Computed values

## amorphous InGaZnO₄ with a low mass density of 5.53 g cm⁻³, In atom (neighbours O at 2.03, 2.10, 2.12, 2.15 and 2.21 Å; nearest metal Ga at 2.91 Å; 3.0 Å from the defect) at an O vacancy (charge +1; the missing O was bonded to 3 In and 1 Ga; nearest metals Ga at 2.2 Å, In at 2.3 Å, In at 2.4 Å, In at 2.8 Å and In at 3.0 Å)
HSE06 on r²SCAN geometries results
remark: not checked against measurements; a learned potential made the glass; this method's Ga and In couplings were 30 to 70% too small in two measured radicals; the isotropic part lacks core polarization; this form is never the stable one in HSE06
isotropic ¹¹⁵In hyperfine coupling: -25.4 MHz
principal ¹¹⁵In hyperfine value (smallest in size): -25.1 MHz
principal ¹¹⁵In hyperfine value (middle in size): -25.3 MHz
principal ¹¹⁵In hyperfine value (largest in size): -25.9 MHz